DFT results

Al3 Ge2 Sc2 [C2/m] was studied in PBEsol, where its elastic Debye temperature equals 493.3 K. Within PBEsol, PbGeSi16C2 [Cm] (remark: doubtful: the cell and its end members may not have kept one structure) is found to have an energy of mixing from GeSi8C and PbSi8C in the R3m structure of -3.963 meV/atom.